{"formula": "Si1 Ti1 Zr1", "sg": "#129", "xc": "HSE06", "electronic DOS in a window of about ±0.2 eV centered on the Fermi energy [states/eV per atom]": 0.680}
{"formula": "Si3 Y2", "sg": "#43", "case": "lattice fixed to that of Sc₂Si₃", "xc": "r2SCAN", "electronic DOS in a window of about ±0.2 eV centered on the Fermi energy [states/eV per atom]": 0.319}
{"formula": "As1 La1 Zr1", "sg": "#129", "xc": "optB88-vdW", "electronic DOS in a window of about ±0.2 eV centered on the Fermi energy [states/eV per atom]": 0.878}
{"formula": "Ba5Ga", "sg": "P4/mmm", "xc": "PBEsol", "electronic DOS in a window of about ±0.2 eV centered on the Fermi energy [states/eV per atom]": 1.464, "GH [GPa]": 7.22, "polycrystalline Young's modulus (Hill) [GPa]": 17.75, "C11 [GPa]": 29.46, "C12 [GPa]": 3.05, "C13 [GPa]": 5.65}
{"formula": "ZrWN", "sg": "P31m", "xc": "HSE06", "electronic DOS in a window of about ±0.2 eV centered on the Fermi energy [states/eV per atom]": 0.244}
{"formula": "Mg2Ti2Au2AgZn", "sg": "P-4m2", "xc": "PBEsol", "electronic DOS in a window of about ±0.2 eV centered on the Fermi energy [states/eV per atom]": 0.398, "GH [GPa]": 44.98, "polycrystalline Young's modulus (Hill) [GPa]": 119.4, "C11 [GPa]": 203.5, "C12 [GPa]": 38.25, "C13 [GPa]": 104.7}
{"formula": "Ge2TiNbO6", "sg": "R3", "xc": "r²SCAN+rVV10", "electronic DOS in a window of about ±0.2 eV centered on the Fermi energy [states/eV per atom]": 0.469}
{"formula": "Nb1 Pt2 S5 Se1", "sg": "#156", "xc": "LAK", "electronic DOS in a window of about ±0.2 eV centered on the Fermi energy [states/eV per atom]": 0.257}
{"formula": "Ga4 La4 S1 Se1", "sg": "#12", "xc": "r2SCAN", "electronic DOS in a window of about ±0.2 eV centered on the Fermi energy [states/eV per atom]": 0.326}
{"formula": "La2 Pt1 S1", "sg": "#166", "case": "lattice fixed to that of La₂PtSe", "xc": "rMGGAC", "electronic DOS in a window of about ±0.2 eV centered on the Fermi energy [states/eV per atom]": 0.670, "mean Fermi velocity ⟨vF⟩ [10⁵ m/s]": 2.492}
{"formula": "LaNi2As2", "sg": "I4/mmm", "case": "+1.5% biaxial strain in the (001) plane, other dimensions held", "xc": "BLYP", "electronic DOS in a window of about ±0.2 eV centered on the Fermi energy [states/eV per atom]": 0.543}
{"formula": "Ga1 Pt5", "sg": "#189", "xc": "optB86b-vdW", "electronic DOS in a window of about ±0.2 eV centered on the Fermi energy [states/eV per atom]": 1.061}
{"formula": "Au1 Sn2", "sg": "#166", "xc": "PBEsol", "electronic DOS in a window of about ±0.2 eV centered on the Fermi energy [states/eV per atom]": 0.505, "mean Fermi velocity ⟨vF⟩ [10⁵ m/s]": 9.478}
{"formula": "Ti2HfSn", "sg": "Cmcm", "case": "on the lattice of Ti2TaSn", "xc": "PBEsol", "electronic DOS in a window of about ±0.2 eV centered on the Fermi energy [states/eV per atom]": 0.735}
{"formula": "B1 Mo2 Si1", "sg": "#194", "case": "lattice fixed to that of Mo₂BGe", "xc": "r²SCAN+SOC", "electronic DOS in a window of about ±0.2 eV centered on the Fermi energy [states/eV per atom]": 0.492}
{"formula": "C2 Ge2 Sn1 V3", "sg": "#25", "xc": "HSE06", "remark": "doubtful: the cell isn't fully relaxed", "electronic DOS in a window of about ±0.2 eV centered on the Fermi energy [states/eV per atom]": 0.371, "spin polarisation in the vicinity of the Fermi level [%]": 24.37, "maximum spin magnetic moment on a single atom [μB]": 1.667}
{"formula": "Ca2IrZn6", "sg": "P-3m1", "xc": "LDA", "remark": "doubtful", "electronic DOS in a window of about ±0.2 eV centered on the Fermi energy [states/eV per atom]": 0.327}
{"formula": "Al5 Co1 La1", "sg": "#123", "case": "P = 1.5 GPa", "xc": "r²SCAN+rVV10", "electronic DOS in a window of about ±0.2 eV centered on the Fermi energy [states/eV per atom]": 0.252}
{"formula": "Nb3 W4", "sg": "#139", "xc": "r2SCAN", "electronic DOS in a window of about ±0.2 eV centered on the Fermi energy [states/eV per atom]": 0.497}
{"formula": "B2 MnPd", "sg": "Pm-3m", "case": "+3.6% shear strain between [110] and [001]", "xc": "r2SCAN", "remark": "not the ground state", "electronic DOS in a window of about ±0.2 eV centered on the Fermi energy [states/eV per atom]": 0.508, "spin polarisation in the vicinity of the Fermi level [%]": -45.83, "maximum spin magnetic moment on a single atom [μB]": 4.227, "strain energy Es [meV/atom]": 4.856, "shear stress [GPa]": 2.850, "measured": "unstrained MnPd (CuAuI type, P4/mmm): ordered moment = 4.4 μB (for Mn, 298 K, neutron diffraction)"}
{"formula": "Ca1 Rh4 Sn4 Sr1", "sg": "#65", "case": "+3% uniaxial deformation along [001], cell otherwise fixed", "xc": "r²SCAN+rVV10", "electronic DOS in a window of about ±0.2 eV centered on the Fermi energy [states/eV per atom]": 0.434}
{"formula": "Ir1 Ta1", "sg": "#62", "xc": "vdW-DF3-opt2", "electronic DOS in a window of about ±0.2 eV centered on the Fermi energy [states/eV per atom]": 0.478}
{"formula": "TiPdZnIn", "sg": "F-43m", "xc": "AM05", "electronic DOS in a window of about ±0.2 eV centered on the Fermi energy [states/eV per atom]": 0.550, "mean Fermi velocity ⟨vF⟩ [10⁵ m/s]": 3.756}
{"formula": "Ag1 Cu2 Ru3", "sg": "#156", "case": "lattice fixed to that of Ru₃Ir₂Ag", "xc": "HSE06", "electronic DOS in a window of about ±0.2 eV centered on the Fermi energy [states/eV per atom]": 0.458, "spin polarisation in the vicinity of the Fermi level [%]": -5.11, "maximum spin magnetic moment on a single atom [μB]": 1.312}
{"formula": "Ti6Al2C", "sg": "P4/mmm", "xc": "PBEsol", "electronic DOS in a window of about ±0.2 eV centered on the Fermi energy [states/eV per atom]": 0.972, "GH [GPa]": 85.49, "polycrystalline Young's modulus (Hill) [GPa]": 212.7, "C11 [GPa]": 261.5, "C12 [GPa]": 81.08, "C13 [GPa]": 92.07}
{"formula": "Mn1 Te4 Ti1", "sg": "#164", "case": "under +2.25% shear between [112̄0] and [0001]", "xc": "LDA", "electronic DOS in a window of about ±0.2 eV centered on the Fermi energy [states/eV per atom]": 0.625, "spin polarisation in the vicinity of the Fermi level [%]": -32.51, "maximum spin magnetic moment on a single atom [μB]": 2.344, "strain energy Es [meV/atom]": 0.970, "shear stress [GPa]": 0.573}
{"formula": "Ba1 Bi1 Ni1 O6", "sg": "#149", "case": "lattice fixed to that of BaPtBiO₆", "xc": "HSE06", "remark": "doubtful: the run may have ended in a false, metastable or unconverged electronic or spin state", "electronic DOS in a window of about ±0.2 eV centered on the Fermi energy [states/eV per atom]": 0.338}
{"formula": "Co4FeRu3", "sg": "Im-3m", "xc": "r2SCAN", "electronic DOS in a window of about ±0.2 eV centered on the Fermi energy [states/eV per atom]": 0.643, "spin polarisation in the vicinity of the Fermi level [%]": -59.04, "maximum spin magnetic moment on a single atom [μB]": 3.265}
{"formula": "TiCu4Al", "sg": "Cmmm", "xc": "rev-vdW-DF2", "electronic DOS in a window of about ±0.2 eV centered on the Fermi energy [states/eV per atom]": 0.304}
{"formula": "V3O4", "sg": "I4/mmm", "xc": "N12", "remark": "doubtful", "electronic DOS in a window of about ±0.2 eV centered on the Fermi energy [states/eV per atom]": 0.817, "spin polarisation in the vicinity of the Fermi level [%]": 30.90, "maximum spin magnetic moment on a single atom [μB]": 1.399}
{"formula": "Ga1 Li3", "sg": "#225", "xc": "rMS-RPBEl", "electronic DOS in a window of about ±0.2 eV centered on the Fermi energy [states/eV per atom]": 0.397, "mean Fermi velocity ⟨vF⟩ [10⁵ m/s]": 8.218}
{"formula": "Ba2TiTaO6", "sg": "P4/mmm", "xc": "PBEsol", "electronic DOS in a window of about ±0.2 eV centered on the Fermi energy [states/eV per atom]": 0.217, "GH [GPa]": 108.6, "polycrystalline Young's modulus (Hill) [GPa]": 271.2, "C11 [GPa]": 318.2, "C12 [GPa]": 112.1, "C13 [GPa]": 102.5}